Calculations on tetragonal CaFeRhAs₂ (space group I4̄m2) with r2SCAN meta-GGA yield a fastest magnon speed of 69 km/s.
Calculations on monoclinic TiF₂ (space group Pc) with r2SCAN+U+rVV10 yield an electron mass within layers of 1.5 m_e, an electron density of states mass of 5.1 m_e, an effective density of conduction states at 300 K of 2.9e+20 per cm³, a distance to the next conduction band of its spin of 0.69 eV, a hole mass of 3.6 m_e and a hole mass within layers of 2.4 m_e.
Calculations on Ag3BiCd2O6 (space group C2/m) with GW (G₀W₀@HSE06) yield a calculated band gap of 1.56 eV.
With r2SCAN with spin–orbit coupling, we obtain for NaFeI4 (space group I-4) an orbital moments (spins along c, I) of 0.033 μB and an orbital moments (spins along a, I) of 0.033 μB.
Calculations on orthorhombic MnFe₆Ga₆ (space group Immm) with r2SCAN with spin–orbit coupling yield an orbital moments (spins along a, Mn) of 0.020 μB and an orbital moments (spins along c, Mn) of 0.022 μB.
With r2SCAN with spin–orbit coupling, we obtain for FeCo3Pt (space group P21/m) a magnetic anisotropy constant of 2.73 MJ/m³, a magnetic anisotropy energy of 0.26 meV per magnetic atom, a magnetic anisotropy field of 4.0 T, a magnetic hardness parameter of 1.08 and a bound on the energy product of 587 kJ/m³.
Calculations on tetragonal LaAuAl₃ (space group I4mm) with r2SCAN meta-GGA yield a quadrupole coupling size (Au) of 15.6 MHz and a highest NQR line (Au) of 7.81 MHz.
Calculations on tetragonal FeCu₂Zn (space group P4mm) with r2SCAN with spin–orbit coupling yield an orbital moments (spins along c, Fe) of 0.056 μB and an orbital moments (spins along a, Fe) of 0.057 μB.
With r2SCAN+rVV10, we obtain for triclinic PtSe₂F (space group P1̄) a vibrational free energy (298 K) of -18 meV/atom.
With r2SCAN meta-GGA, we obtain for orthorhombic Ca₂Fe₂O₅ (space group Fmmm) a Neel temperature of 598 K, a mean field temperature of 895 K, a Curie Weiss temperature of -790 K, a magnon bandwidth of 121 meV, a fastest magnon speed of 32 km/s and a slowest magnon speed of 23 km/s. In the lab, Ca2Fe2O5 (Pnma) shows a Curie-Weiss temperature of -615 K. In the lab, Ca2Fe2O5 (brownmillerite, Pnma) shows a Néel temperature of 725 K (powder).
With r2SCAN with HSE06 band edges, we obtain for Gd_Hg in tetragonal Cu₂HgO₄ (space group I4₁/a) (chemical potential limit: equilibrium with host decomposition phases) (remark: further charges may be stable) a formation energy with Fermi level at valence band top (charge +1) of -1.41 eV.
Calculations on orthorhombic La₂ZrS₅ (space group Pnma) with r2SCAN with spin–orbit coupling yield a undoped Seebeck coefficient (600 K) of 113 μV/K.
Calculations on enargite-type Cu₃PS₄ (r²SCAN-relaxed geometry) with G₀W₀@r2SCAN, plus r2SCAN's shift by spin-orbit coupling yield a calculated band gap of 2.20 eV.
With r2SCAN meta-GGA, we obtain for monoclinic K₃Np₂O₇ (space group C2) a nearest neighbours (Np–O) of 1.92 Å and a nearest neighbours (K–O) of 2.65 Å.
Calculations on triclinic KHg₂PdF₈ (space group P1̄) with r2SCAN meta-GGA yield a field gradient Vzz (Hg) of -37.7 ×10²¹ V/m² and a field gradient's asymmetry (Hg) of 0.45.
With r2SCAN+U, we obtain for a random alloy of Ni0.25Mg1.75GeO4 (space group Fd-3m) a net spin moment of 0.00 μB/atom.